Calculated properties

According to r2SCAN meta-GGA, Mn3Co3BP2 (P-62m) has a ρ of 7.15 g cm⁻³, an energy relative to competing phases of 48 meV/atom, a cohesive energy (E_coh) of 4.60 eV/atom and a density of states at the Fermi level of 0.40 per eV per atom.
At the r2SCAN, on the structure from r2SCANh level, trigonal MgB2C2 (P-3m1) shows an optical relative permittivity at the r²SCAN level of 7.25.